layer of P adatoms on the (0001) surface of Ru, slab cell with a surface area of 1.02 nm² by RPBE//rev-vdW-DF2 (remark: at best metastable in rev-vdW-DF2; a forced packing, past saturation) -> ΔE$_f$ per adsorbate at 16.7 nm^-2 vs. PH$_3$(g) and H$_2$(g), mean -0.57 eV, ΔE$_f$ per adsorbate at 17.7 nm^-2 vs. PH$_3$(g) and H$_2$(g), mean -0.46 eV
amorphous In-Ga-Zn-O (In:Ga:Zn = 1:4:1), O atom (bonded to 2 Ga and 1 Zn; 3.23 Å from the defect) at an O vacancy holding one H (charge +1; as H on metal; the missing O was bonded to 1 In and 2 Ga; nearest metals Ga at 1.7 Å, Ga at 1.9 Å, In at 2.2 Å, Ga at 3.4 Å and In at 3.4 Å) by DFT-r2SCAN (remark: such values missed their lab check; a learned potential made the glass) -> electric quadrupole coupling constant C_Q of the O-17 nucleus 5.45 MHz, EFG tensor asymmetry 0.39